First-principles data

According to r2SCAN with HSE06 band edges, a K_{Ba} center in BaY2O4 (Pnma) (at the defect's most favorable μ limit) has a formation energy with the Fermi level at midgap of -0.37 eV.
According to r2SCAN with HSE06 band edges, a W_{Ta} center in wolframite-type GaTaO4 (P2/c) (at the defect's most favorable μ limit) has a formation energy with the Fermi level at midgap of -0.67 eV.
According to r2SCAN with HSE06 band edges, a K_{i} center in cubic perovskite KMgF3 (at the defect's most favorable μ limit) (remark: further charges may be stable) has a formation energy with the Fermi level at midgap of 1.92 eV.
At the r2SCAN with HSE06 band edges level, a Nb_{Mo} center in tetragonal SrMoO4 (at the defect's most favorable μ limit) (remark: further charges may be stable) shows a formation energy with the Fermi level at midgap of 0.87 eV.
At the r2SCAN with HSE06 band edges level, an Al_{Ti} center in TiSnO4 (Cm) (Wyckoff position 2a at (0, 0, 0), chemical potentials most favourable to the defect) shows a formation energy with the Fermi level at midgap of 0.47 eV.
According to r2SCAN with HSE06 band edges, a Cl_{O} center in rock-salt BaO (Fm-3m) (at the defect's most favorable μ limit) (remark: further charges may be stable) has a formation energy with the Fermi level at midgap of -0.54 eV.
At the r2SCAN with HSE06 band edges level, a Li_{Mg} center in SrLaMgTaO6 (Pc) (at the defect's most favorable μ limit) (remark: further charges may be stable) shows a formation energy with the Fermi level at midgap of -0.33 eV.
At the r2SCAN with HSE06 band edges level, a Ba_{K} center in K2Zr(BO3)2 (R-3m) (at the defect's most favorable μ limit) (remark: further charges may be stable) shows a formation energy with the Fermi level at midgap of -0.84 eV.